Simulation summary

1. Sn6SiGe [P-4m2], 2 + 2 superlattice: DFT (LDA) density of states within about 0.4 eV of the Fermi energy 0.081 states/eV per atom
2. ZnMgCd2As2I2 [Pm], 2:2 superlattice: DFT-PBEsol theoretical density 4.760 g/cm^3, average nearest-neighbor distance 2.575 Å, lattice parameter along the a axis 8.973 Å, b 4.440 Å, unit-cell parameter c 12.58 Å, lattice angle β of the conventional cell 90.11 degrees
3. WMoO6 [R-3m], 2:2 superlattice: revPBE ΔH_f -1.96 eV/atom
4. Cu4Ni2IrCo [Pc], 2:2 superlattice: PET-OMat-S (machine-learned potential) G_VRH 69.15 GPa, modulus of elasticity (Hill average) 183.0 GPa, Hill-averaged Poisson ratio 0.323, v_L (polycrystal) 4.930 km s⁻¹, S-wave velocity of the polycrystalline material 2.519 km s⁻¹, θ_D from elastic constants 368.4 K
5. TiSeTe [P3m1]: PET-MAD-S 1.6 (machine-learned potential) cell volume per atom 25.7 A^3/atom
6. Al3AsSb2 [P3m1]: DFT-PBE m_e* 0.08 m0
7. cadmium dichloride, two-dimensional (2D) nanosheet: DFT (r2SCAN) EA 3.69 eV
8. ZnHgCdS3 [P3m1]: Stillinger-Weber (force field) cell volume per atom 23.1 A^3/atom
9. ZrTi [P-6m2], 1 + 1 superlattice: PET-OMAD-S (machine-learned potential) cell volume per atom 19.6 A^3/atom
10. tantalum disulphide, two-dimensional (2D) nanosheet, 2L, parallel, top-layer S over bottom-layer Ta: PBE+D3(BJ) density of states within about 0.2 eV of the Fermi energy 0.483 states/eV per atom, bilayer binding energy 0.509 J m⁻²
11. Bi2S3, sheet, two layers, parallel, S over S: DFT (LDA) theoretical direct band gap 1.027 eV
12. alpha-titanium [P63/mmc]: DFT-PBE density of states within about 0.4 eV of the Fermi energy 1.261 states/eV per atom